First-principles data

## electron ionization of gaseous AlCl2(PH3) with neutral loss of AlCl2 to leave PH3⁺ and 2 free electrons
ωB97M-V//ωB97X-D3(BJ) results
remark: not checked against measurements
thermodynamic energy threshold E_thr at 0 K: 10.30 eV

## the gas-phase ion-pair formation e⁻ + ZnMe(dmae) → Zn(dmae)⁺ + CH3⁻ + e⁻, dmae: 2-dimethylaminoethoxo
r²SCAN-D4//ωB97X-D3(BJ) results
remark: not checked against measurements
thermodynamic energy threshold E_thr at 0 K: 9.78 eV

## gas-phase dissociative ionization e⁻ + Si(NH2)(NMe2) → Si(NMe2) + NH2⁺ + 2 e⁻
r²SCAN-D4//ωB97X-D3(BJ) results
remark: not checked against measurements
thermodynamic energy threshold E_thr at 0 K: 15.06 eV

## gas-phase dissociative electron attachment e⁻ + AlCl2(OPh) → AlCl(OPh) + Cl⁻
B2GP-PLYP-D3(BJ)//ωB97X-D3(BJ) results
remark: not checked against measurements
thermodynamic energy threshold E_thr at 0 K: 1.44 eV

## gas-phase dissociative electron attachment e⁻ + HfMe(NMe2) → HfMe + NMe2⁻
B2GP-PLYP-D3(BJ)//ωB97X-D3(BJ) results
remark: not checked against measurements; the spin-orbit correction may lower a closed shell slightly too much
thermodynamic energy threshold E_thr at 0 K: 3.66 eV

## appearance of H⁺ from gaseous CHCl3 under electron impact (co-products: CCl3 + 2 e⁻)
r²SCAN-D4//ωB97X-D3(BJ) results
thermodynamic energy threshold E_thr at 0 K: 17.29 eV

## dissociative electron attachment to gas-phase SnOI yielding SnI⁻ + O
ωB97M-V//ωB97X-D3(BJ) results
remark: not checked against measurements
thermodynamic energy threshold E_thr at 0 K: 1.86 eV

## electron-attachment-induced cleavage of vapor-phase CHFClI into neutral CHClI and the atomic fluorine anion
ωB97M-V//ωB97X-D3(BJ) results
remark: not checked against measurements
thermodynamic energy threshold E_thr at 0 K: 1.23 eV

## the gas-phase dissociative electron attachment e⁻ + Ga(tBu)2 → Ga(tBu) + tBu⁻
B2GP-PLYP-D3(BJ)//ωB97X-D3(BJ) results
remark: not checked against measurements
thermodynamic energy threshold E_thr at 0 K: 1.16 eV

## gas-phase dissociative ionization e⁻ + GaH(OiPr) → GaH⁺ + OiPr + 2 e⁻
ωB97M-V//ωB97X-D3(BJ) results
remark: not checked against measurements
thermodynamic energy threshold E_thr at 0 K: 10.74 eV

## the gas-phase dissociative electron attachment e⁻ + GeFCl3 → GeCl3⁻ + F
CCSD(T)//ωB97X-D3(BJ) results
remark: not checked against measurements
thermodynamic energy threshold E_thr at 0 K: 1.37 eV

## gas-phase dissociative ionization e⁻ + SH(OiPr) → S(OiPr) + H⁺ + 2 e⁻
PBE0-D3(BJ)//ωB97X-D3(BJ) results
remark: not checked against measurements
thermodynamic energy threshold E_thr at 0 K: 16.74 eV